Calculated properties

DFT (r2SCAN) run on MgHgZn2Te4 (space group P-4m2), on the lattice of CdHgZn2Te4 (remark: without LO-TO splitting) finished: top zone-centre optical mode = 279 1/cm
DFT-PBEsol run on Ga2Ir4Cu3 (space group P-3m1, No. 164) (remark: without LO-TO splitting) finished: top zone-centre optical mode = 236 1/cm